At the PBEsol level, low quartz (SiO<sub>2</sub>) shows a lowest optical phonon at the zone centre (negative if imaginary) of 121.6 cm⁻¹, a mean electronic relative permittivity of 2.481, a long-wavelength refractive index (mean over directions) of 1.575 and a birefringence (extraordinary less ordinary index) of 0.009. Experimentally, SiO2 (P3121) has an electronic permittivity of 2.4 (α-quartz), a refractive index of 1.544 (quartz, at 589 nm, birefringent) and a size of the birefringence of 0.009 (quartz (amethyst), single crystal).
At the PET-OMat-S (machine-learned potential) level, Ga<sub>2</sub>AlAs<sub>2</sub>Sb [#156] (+1.5% [11-20] uniaxial strain) shows a lowest optical phonon at the zone centre (negative if imaginary) of 45.93 cm⁻¹.
According to PET-OMat-S (machine-learned potential), TiTaAl<sub>4</sub> [#22] has a lowest optical phonon at the zone centre (negative if imaginary) of -52.76 cm⁻¹.
At the PET-OMAD-S (machine-learned potential) level, SnO<sub>2</sub> [#141] (at the lattice parameters of TiO<sub>2</sub>) shows a lowest optical phonon at the zone centre (negative if imaginary) of 94.27 cm⁻¹.
At the SevenNet-0 (machine-learned potential) level, Ca6ZrO8 [Fm-3m] shows a lowest optical phonon at the zone centre (negative if imaginary) of 109.2 cm⁻¹.
At the PET-OMAD-S (machine-learned potential) level, tetragonal HfO<sub>2</sub> ((001) plane strained biaxially by -3%) shows a lowest optical phonon at the zone centre (negative if imaginary) of 114.9 cm⁻¹.
According to PBEsol, Al<sub>2</sub>NP [#156] (+1% (0001) biaxial strain, out-of-plane dimension fixed) has a lowest optical phonon at the zone centre (negative if imaginary) of 147.6 cm⁻¹.
At the GFN1-xTB (tight binding) level, HfTi7N8 [P2/m] shows a lowest optical phonon at the zone centre (negative if imaginary) of 97.70 cm⁻¹.
At the PBEsol level, cubic perovskite LiBaF<sub>3</sub> ([110]–[001] shear strain: +3%) shows a lowest optical phonon at the zone centre (negative if imaginary) of 116.8 cm⁻¹, a mean electronic relative permittivity of 2.683 and a long-wavelength refractive index (mean over directions) of 1.638. In experiments on unstrained LiBaF3 (Pm-3m), the refractive index is 1.544 (at 632.8 nm).
According to MACE-MPA-0 (machine-learned potential), TiCr<sub>3</sub>O<sub>6</sub> [#146] has a lowest optical phonon at the zone centre (negative if imaginary) of 145.4 cm⁻¹.
According to PBE, CrTaO4 [Cmmm] (-3% biaxial strain in the (001) plane, other dimensions held) has a lowest optical phonon at the zone centre (negative if imaginary) of 59.41 cm⁻¹.
According to PET-OMat-S (machine-learned potential), Mn<sub>2</sub>NiLiSb<sub>2</sub> [#160] has a lowest optical phonon at the zone centre (negative if imaginary) of 64.22 cm⁻¹.
At the PET-OMAD-S (machine-learned potential) level, ordered Cd<sub>0.8</sub>Mg<sub>0.2</sub>Se<sub>0.4</sub>Te<sub>0.6</sub> [#44] shows a lowest optical phonon at the zone centre (negative if imaginary) of 28.05 cm⁻¹.
At the PET-OMat-S (machine-learned potential) level, ordered Sn<sub>0.375</sub>Ge<sub>0.375</sub>Si<sub>0.25</sub> [#156] shows a lowest optical phonon at the zone centre (negative if imaginary) of 29.43 cm⁻¹.
At the r2SCAN level, wurtzite CdTe [P63mc] shows a lowest optical phonon at the zone centre (negative if imaginary) of 29.55 cm⁻¹.
At the GFN1-xTB (tight binding) level, Ge3C [P-4m2] shows a lowest optical phonon at the zone centre (negative if imaginary) of 46.53 cm⁻¹.
According to PET-OMat-S (machine-learned potential), Au<sub>3</sub>Cu<sub>3</sub>Sn<sub>2</sub> [#6] has a lowest optical phonon at the zone centre (negative if imaginary) of 39.99 cm⁻¹.
According to PBEsol, W<sub>2</sub>Ta<sub>3</sub> [#69] has a lowest optical phonon at the zone centre (negative if imaginary) of 70.06 cm⁻¹.
According to MACE-MPA-0+D3(BJ) (machine-learned potential), ordered AlP<sub>0.5</sub>As<sub>0.25</sub>Sb<sub>0.25</sub> [#111] has a lowest optical phonon at the zone centre (negative if imaginary) of 84.75 cm⁻¹.
At the MACE-MPA-0 (machine-learned potential) level, ordered Ga<sub>0.75</sub>In<sub>0.25</sub>Bi [#8] shows a lowest optical phonon at the zone centre (negative if imaginary) of 30.41 cm⁻¹.
At the PBE level, ScCu<sub>2</sub> [#139] ((001) plane strained biaxially by +0.8%) shows a lowest optical phonon at the zone centre (negative if imaginary) of 144.6 cm⁻¹.
According to MACE-MPA-0 (machine-learned potential), zinc-blende HgTe (+1.6% [110] uniaxial strain) has a lowest optical phonon at the zone centre (negative if imaginary) of 93.84 cm⁻¹.
At the PBEsol level, cubic BaSnO3 [Pm-3m] (started as Amm2) shows a lowest optical phonon at the zone centre (negative if imaginary) of 126.4 cm⁻¹.
According to PBEsol, K<sub>4</sub>ZnP<sub>2</sub> [#166] has a lowest optical phonon at the zone centre (negative if imaginary) of 52.11 cm⁻¹.
At the MACE-MPA-0 (machine-learned potential) level, wurtzite GaAs [#186] (+3.6% [0001] uniaxial strain) shows a lowest optical phonon at the zone centre (negative if imaginary) of 61.05 cm⁻¹.
At the CHGNet 0.3.0 (machine-learned potential) level, Bi<sub>2</sub>YAlO<sub>6</sub> [#123] shows a lowest optical phonon at the zone centre (negative if imaginary) of -315.8 cm⁻¹.
According to PBE+D4, ordered AlAs<sub>0.5</sub>Sb<sub>0.5</sub> [#156] has a lowest optical phonon at the zone centre (negative if imaginary) of 54.24 cm⁻¹.
At the MACE-MPA-0+D3(BJ) (machine-learned potential) level, tetragonal BiOCl [#129] (ε = +4.5% along [110], all other strain components zero) shows a lowest optical phonon at the zone centre (negative if imaginary) of 34.73 cm⁻¹.
According to LDA, cubic SrTiO3 [Pm-3m] (+1% biaxial strain in the (001) plane) has a lowest optical phonon at the zone centre (negative if imaginary) of -98.40 cm⁻¹ and a mean electronic relative permittivity of 6.390. Experiment gives unstrained SrTiO3 (perovskite, Pm-3m) an electronic permittivity of 5.2.
According to PBEsol, Na<sub>2</sub>ZnHfO<sub>4</sub> [#12] has a lowest optical phonon at the zone centre (negative if imaginary) of 102.9 cm⁻¹.
According to r2SCAN, TiNb<sub>3</sub>Li<sub>4</sub> [#229] ((111) plane strained biaxially by -3%) has a lowest optical phonon at the zone centre (negative if imaginary) of 22.30 cm⁻¹.
According to r2SCAN, BeTeO<sub>4</sub> [#82] ([100]–[001] shear strain: +5.4%) has a lowest optical phonon at the zone centre (negative if imaginary) of 156.3 cm⁻¹, a mean electronic relative permittivity of 2.864 and a long-wavelength refractive index (mean over directions) of 1.692.